First-principles data

Crystal & Space group & Case & Method & Remark & Result & experiment \\
\hline
AgPd(SO4)2 & C2/m & - & r²SCAN & - & average self-force constant of Ag 54 N/m; average self-force constant of Pd 334 N/m; average self-force constant of S 1090 N/m; average self-force constant of O 336 N/m & - \\
LiMgAlH6 & P321 & at 600 K & r²SCAN & - & median mean free path of heat-carrying phonons 21 nm; median velocity of the phonons responsible for heat conduction 4.4 km/s; thermal-conductivity-weighted median phonon lifetime 4.3 ps & - \\
triclinic AgH$_{3}$C$_{5}$O$_{3}$S & P-1 & - & r²SCAN & - & static relative permittivity 5 & - \\
orthorhombic Na$_{2}$SiO$_{3}$ & Cmc2$_{1}$ & - & r²SCAN & - & optical permittivity ε$_{opt}$ 2.33; ionic dielectric constant 2.83; real part of the refractive index 1.53; Δn 0.015; R (below E$_{g}$) 0.043; α$_{e}$ 5.60 Å³ per formula unit & refractive index 1.52 (orthorhombic, single listed value) \\
TiRhSn & Cm & at 600 K & r²SCAN & - & lattice thermal conductivity along the a axis 4.0 W/(m K); phonon thermal conductivity along b 4.5 W/(m K); κ$_{ph}$ ∥ c 3.1 W/(m K) & - \\
TiP2S6 & Fdd2 & - & r2SCAN+rVV10 and r2SCAN & - & average LO phonon energy 42 meV & - \\
MAX-phase Ti$_{2}$GaN & - & - & r²SCAN & - & average self-force constant of Ti 246 N/m; average self-force constant of Ga 101 N/m; average self-force constant of N 261 N/m & - \\
monoclinic ScAl$_{7}$N$_{8}$ & Cm & - & r²SCAN & - & phonon-induced slope of E$_{g}$(T) at room temperature without thermal expansion -0.56 meV/K; fixed-lattice el-ph contribution to ΔE$_{g}$(ZPR) -427 meV; electron-phonon renormalization of the band gap at room temperature (fixed lattice) -510 meV & - \\
triclinic SrRhF$_{6}$ & P-1 & - & r²SCAN & - & first moment of the normalized strontium partial phonon density of states 103 cm⁻¹; first moment of the normalized rhodium partial phonon density of states 281 cm⁻¹; first moment of the normalized fluorine partial phonon density of states 315 cm⁻¹ & - \\
CaSnN₂ & R3̄m & - & r²SCAN & without LO-TO splitting & ω$_{max}$(Γ) 580 cm⁻¹ & - \\
tetragonal MnGe$_{2}$O$_{6}$ & P4$_{2}$/mnm & absolute temperature 300 K & r2SCAN+U & - & cutoff frequency for 50% of the phonon heat transport in 100 nm grains 161 cm⁻¹; cutoff frequency for 90% of the phonon heat transport in 100 nm grains 319 cm⁻¹ & - \\
rhombohedral Bi$_{2}$Sb$_{2}$Te$_{3}$Se$_{3}$ & R3m & - & r2SCAN+rVV10 & without LO-TO splitting & ω$_{max}$(Γ) 185 cm⁻¹ & - \\